DFT results

| compound | system | functional | remark | BE(Ta 4f7/2) relative to E_vac of the surface prior to adsorption (single-line experimental calibration) [eV] |
|---|---|---|---|---|
| low-cristobalite SiO₂ (101) facet terminated by single silanols at 4.9/nm² | Ta atom (in C6H19N3OTa; bonded to 3 N and O, and to O of the surface) of the adsorbed product of the step O-Ta(NMe2)4* + H2O → O-Ta(NMe2)3(OH)* + HNMe2 (earlier: Ta(NMe2)5 binds at O-H and loses NMe2 as HNMe2), surface coverage 0.61 nm⁻² | r2SCAN ΔSCF on r2SCAN+rVV10 geometries | its lab check passed, but had no case like this; its calibration, in a metal, may not carry over; the product may have lower forms; less sure for a transition metal in a compound | 30.75 |